First-principles data

(100)-oriented Ba₂NiIrIn₄ surface (Amm2, orthorhombic), a half layer of In termination above BaNi
functional: DFT-r2SCAN
vacuum work function: 3.30 eV

(130)-oriented BaSrMgSbP surface (Cmc2₁, orthorhombic), Sr termination above Mg
functional: r2SCAN+rVV10
direction-averaged surface stress (tensile positive): 0.4 N/m